Simulation summary

* Hg2Zn2Se3Te (Cm), -2.4% biaxial strain in the (001) plane: Stillinger-Weber (force field) atomic volume 26.1 A^3/atom
* Ti3Zn2Ga (P4/mmm), -0.75% biaxial strain in the (001) plane: r2SCAN+SOC density of electronic states g(E) within roughly 0.2 eV on either side of the Fermi level 0.894 states/eV per atom, strain-induced change in total energy 0.642 meV/atom, mean in-plane stress σ_∥ (positive = tensile) -1.012 GPa
* GaAl5N5Sb (P3m1): r2SCAN atomic volume 13.2 A^3/atom
* Pt3CuAl2 (#156): PBEsol bulk modulus B_0 181 GPa
* GaAlP2 (P-4m2): GFN1-xTB (tight binding) atomic volume 21.9 A^3/atom
* Sr2Ni2GaGe (#99): optB86b-vdW atomic volume 22.0 A^3/atom
* Cd4Bi2O (#139): PBEsol density of electronic states g(E) within roughly 0.2 eV on either side of the Fermi level 0.322 states/eV per atom
* Ag2InGaF6 (#12): LDA (remark: doubtful: it includes the strain energy of another functional's geometry) formation enthalpy -1.91 eV atom⁻¹
* In2GaP2Sb (#156): r2SCAN Debye temperature from elastic constants 268.2 K
* SrThBr6 (#148): HSE06 calculated band gap E_g 5.46 eV
* NbV2Al3 (#12): SCAN+rVV10 density of electronic states g(E) within roughly 0.4 eV on either side of the Fermi level 0.607 states/eV per atom, E_mix (ref. VAl and NbAl, both Cmmm) 4.002 meV/atom
* Ag2Cu2Al7In (#42): r2SCAN density of electronic states g(E) within roughly 0.4 eV on either side of the Fermi level 0.260 states/eV per atom, frequency of the highest optical mode at Γ in the computed cell 312.0 cm^-1, E_mix (ref. AgCuIn4 and AgCuAl4, both P4/mmm) 25.47 meV/atom
* Ga2Al4N3As3 (#156): r2SCAN lowest ω_opt(Γ) (< 0 if imaginary) 45.60 cm^-1
* V2CGe (#160): SevenNet-0 (machine-learned potential) bulk modulus B_0 185 GPa; vs experiment: V2CGe (MAX phase, P63/mmc): bulk modulus 165 GPa
* Ge3O4 (P21/c): DD-RSH-CAM calculated smallest direct gap 3.979 eV
* LuNiZn4 (#187): AM05 density of electronic states g(E) within roughly 0.2 eV on either side of the Fermi level 0.492 states/eV per atom